Calculated properties

NaMgAs (space group P4/nmm, No. 129), neutral Mg vacancy, 48-atom cell, from the pure elements; AM05 (remark: doubtful: it includes the strain energy of another functional's geometry); energy of formation: 3.04 eV
zinc-blende SiGe (space group F-43m); DFT-LDA; polycrystalline longitudinal elastic wave velocity vl: 6.368 km s⁻¹; S-wave velocity of the polycrystalline material: 3.801 km s⁻¹; θD from elastic constants: 453.2 K